{"compound": "(PH4)Cl·3HF", "space_group": "R3", "system": "wavelength: 1064", "method": "at 1064 nm, r2SCAN carried to HSE06's gap by Miller's rule", "largest phase-matched effective d at 1064 nm [pm/V]": 0.00, "phase-matched d²/n³ at 1064 nm [pm²/V²]": 0.00, "powder's d at 1064 nm [pm/V]": 1.26, "largest d for like polarisations at 1064 nm [pm/V]": 1.86}
{"compound": "BP4O7N3", "space_group": "Cc", "system": "wavelength: 1064", "method": "at 1064 nm, r2SCAN carried to HSE06's gap by Miller's rule", "largest phase-matched effective d at 1064 nm [pm/V]": 1.42, "phase-matched d²/n³ at 1064 nm [pm²/V²]": 0.46, "powder's d at 1064 nm [pm/V]": 1.16, "largest d for like polarisations at 1064 nm [pm/V]": 1.71}